First-principles data

| crystal | symmetry | case | functional | remark | log₁₀[D(100 °C)/(m² s⁻¹)] | log₁₀[D(400 °C)/(m² s⁻¹)] | log₁₀[D(800 °C)/(m² s⁻¹)] | diffusion activation energy Q (from the slope of the Arrhenius plot at 400 °C) [eV] | log10 of the diffusion pre-exponential factor D0 (m²/s) at 400 °C |
|---|---|---|---|---|---|---|---|---|---|
| TaC | Fm-3m | Ar migration by the interstitial mechanism, at rest Ar takes a site of C and pushes that atom out | PBEsol + harmonic transition-state theory on rescaled r2SCAN geometries and vibrations | not checked against measurements; the small cell strains the interstitial, raising its energy; the small cell strains the saddle, raising its energy; a lower path may have been missed; most of the impurity would be trapped at vacancies, so a measured diffusivity would be lower | -53.6 | -33.2 | -23.7 | 3.39 | -7.8 |